We ran PBEsol on L12 Pd3Pt and found that its atomic volume is 14.6 Å³/atom.

When GaAl2BN4 [I-42m, tetragonal] ((100) in-plane biaxial strain of +1.6%) is calculated with PET-MAD-S 1.6+D3(BJ) (machine-learned potential), the atomic volume is 9.4 Å³/atom.

When the Pt-Cu compound PtCu3 [Pmmm, orthorhombic] is calculated with RPBE, the atomic volume is 13.4 Å³/atom.

We ran PBEsol on scandium titanium nitride (ScTiN2) [P4/mmm, tetragonal] (m/n superlattice, m = 1, n = 1) and found that its atomic volume is 10.1 Å³/atom.